DFT results

formula; system; method; remark; result
amorphous Hf2Si2O5N2; reaction Si-N + HF → Si-F + H-N of one molecule with one Si-N bond, at one 1.69 Å bond picked for a low transition state, with the attacked Si bonded to 3 O and 1 N, and the leaving N to 1 Si and 3 Hf at angles of 95°, 97° and 138° to the bond, before the molecule comes; r2SCAN+rVV10; a learned potential made the glass; "Bader charge on the attacked Si atom 3.18 e; atoms-in-molecules (AIM) net charge of the leaving nitrogen -1.96 e"
Ba-substituted TiO2 in the brookite phase (1 Ba replacing Ti, 1 O vacancy, 8-f.u. cell); lowest-energy configuration found, zero stress; r2SCAN+rVV10; "this method missed its lab check; the rutile cell is partly reconstructed; the brookite cell is probably only metastable; the brookite cell is partly reconstructed; these methods wrongly put other TiO2 phases below rutile; the brookite cell's phonons weren't tested"; energy with the rutile phase taken as zero -46.6 meV per formula unit
cubic diamond (C); Ag hopping between interstitial positions, path: the lowest for long-range travel, charge +1; r2SCAN meta-GGA; this method missed its lab check; "activation volume for migration (positive when the barrier increases with pressure) 0.1 Å3; slope of migration energy vs. tensile biaxial strain in the (001) plane -4 meV/%; smallest signed change in migration barrier per unit tensile strain over all orientations, uniaxial stress along [110] -355 meV/%; upper limit over orientations of the slope of hopping barrier versus tensile strain, uniaxial loading along [110] 352 meV/%"
α-Al2O3; S_O defect, charge state 0, defect concentration 1×10²⁰ cm⁻³, orientational average; PBEsol (partly with r2SCAN force constants) + T-matrix and Boltzmann transport; the same calculation in r2SCAN missed its lab check; "lattice contribution to the thermal conductivity at 200 K 54.8 W/(m·K); lattice contribution to the thermal conductivity at 400 K 22.4 W/(m·K); lattice contribution to the thermal conductivity at 600 K 14.8 W/(m·K)"
OH-terminated amorphous SiO2 (4.1 OH nm⁻²); "reaction Mo(CO)6 → Mo(CO)5* + CO at a full inhibitor layer of butylphosphonic acid (bound by BuPO3H2 + OH* → PC4H10O3* + H2O; 3.4 per nm²), A = 1.45 nm², P = 10 Pa"; transition-state theory on HSE06-D3(BJ)//r2SCAN+rVV10; "not checked against measurements; from a constrained structure, not a true saddle; one patch of a glass that a learned potential made; the slab has a lower form; with estimated vibrations"; base-10 logarithm of the unimolecular rate constant from the adsorbed state in s⁻¹ at 250 °C -11.7
hexagonal La2O3; Zn_La defect, net magnetization 2 μB (q = +1), 1 μB (q = 0); HISS; "the same atoms are lower as another defect; such values missed their lab check"; "vertical emission energy for radiative electron capture at charge state +1 3.46 eV; Franck-Condon photoionization energy for electron release from charge 0 5.81 eV"
amorphous indium gallium zinc oxide with an atomic ratio of In:Ga:Zn = 1:2:1; "Zn atom (bonded to 3 O; to 4 O without the defect; 1.59 Å from the defect) at an O vacancy (charge 0; the missing O was bonded to 2 Ga and 1 Zn; nearest metals Zn at 1.6 Å, Ga at 1.6 Å, Ga at 1.6 Å, Ga at 3.1 Å and Ga at 3.3 Å)"; r2SCAN meta-GGA; "such values missed their lab check; a learned potential made the glass"; "⁶⁷Zn quadrupolar coupling constant C_Q 12.9 MHz; EFG asymmetry parameter η 0.88"
polar orthorhombic (Pca21) Hf0.5Zr0.5O2 with Ge on 6.25% of the cation sites; (001) epitaxial film, biaxial strain of 0%, alloy modelled by one Hf15Zr15Ge2O64 SQS, spatially uniform switching via a tetragonal structure; r2SCAN+rVV10; "not checked against measurements; the tetragonal structure is distorted"; "switching barrier Eb 34.6 meV per formula unit; energy difference between the reversed and initial states at fixed dopant positions 9.9 meV per formula unit; c-axis spontaneous polarization, half the polarization change on switching 44.8 μC cm⁻²"
amorphous InGaZnO4 (cooled at 3 K/ps); "Zn atom (neighbours O at 1.91, 1.96 and 2.00 Å; H at 1.64 Å; nearest metal Zn at 2.56 Å; 1.64 Å from the defect) at interstitial H (charge -1; as H on metal; nearest metals Zn at 1.6 Å, Zn at 1.8 Å, Ga at 2.8 Å, Ga at 3.0 Å and In at 3.1 Å)"; r2SCAN meta-GGA; "such values missed their lab check; a learned potential made the glass; usually not the lowest form at this charge"; "⁶⁷Zn quadrupolar coupling constant C_Q -14.0 MHz; EFG asymmetry parameter η 0.73"
single Cl-for-O substitution in an amorphous oxide with cation composition In:Ga:Zn = 3:2:1; first shell of the O site before the defect is introduced: Zn at 2.01 Å, In at 2.04 and 2.10 Å; HSE06 (relaxed in HSE06); "a learned potential made the glass; not checked against measurements; one site in one model; the ion has left its site, so it's more like an interstitial near a neutral vacancy"; Ec − ε(+/−) -0.63 eV
hydrogen-passivated silicon (001) 2×1 surface at +3.0% strain parallel to the surface; reaction H* + H* → H2(g) (recombinative desorption) at the two atoms of one dimer (Si-H and Si-H), 2.51 nm² surface cell; HSE06-D3(BJ)//r2SCAN+rVV10 with a CCSD(T) cluster correction; not checked against measurements; "net reaction energy to the desorbed, separated products 2.10 eV; surface reaction energy excluding product desorption 2.06 eV; desorption energy E_des (gaseous product) 0.04 eV"
gas-phase dissociation Nb(NtBu)(OH)2 → Nb(NtBu)(OH) + OH; -; B2GP-PLYP-D3(BJ)//ωB97X-D3(BJ); "not checked against measurements; a ground state's spin is unsure"; 0 K bond dissociation energy 5.41 eV